a-InGaZnO₄, In atom (bonded to 5 O; 3.97 Å from the defect) at an O vacancy holding one H (charge +1; as H on metal; the missing O was bonded to 1 In, 1 Ga and 2 Zn; nearest metals Ga at 1.9 Å, In at 2.3 Å, Zn at 2.6 Å, Zn at 3.1 Å and In at 3.6 Å); DFT (r2SCAN) (remark: not checked against measurements; a learned potential made the glass; includes a lasting rearrangement of the glass; without the cell's charged background, about 0.2 eV higher per unit of positive charge; with the core hole its sign may differ); initial-state ΔBE(In 1s) vs. the In mean in the defect-free film: 0.04 eV; In 1s binding energy shift in the initial-state approximation, relative to the same atom without the defect: -0.11 eV
amorphous indium gallium zinc oxide with an atomic ratio of In:Ga:Zn = 2:1:1, In atom (bonded to 6 O; 3.77 Å from the defect) at an O vacancy holding one H (charge +1; as H on metal; the missing O was bonded to 2 In and 1 Ga; nearest metals In at 2.1 Å, In at 2.1 Å, Ga at 2.8 Å, Zn at 3.7 Å and Ga at 3.9 Å); DFT (r2SCAN) (remark: not checked against measurements; a learned potential made the glass; includes a lasting rearrangement of the glass; without the cell's charged background, about 0.2 eV higher per unit of positive charge; with the core hole its sign may differ); initial-state ΔBE(In 1s) vs. the In mean in the defect-free film: 0.21 eV; In 1s binding energy shift in the initial-state approximation, relative to the same atom without the defect: 0.02 eV